Computed values

SevenNet-l3i5 (machine-learned potential) run on CrFeB2 [I41md] finished: heat of formation = -0.48 eV per atom
PBEsol run on MoPtS4 [P-6m2, #187] (remark: doubtful: it includes the strain energy of another functional's geometry) finished: heat of formation = -0.42 eV per atom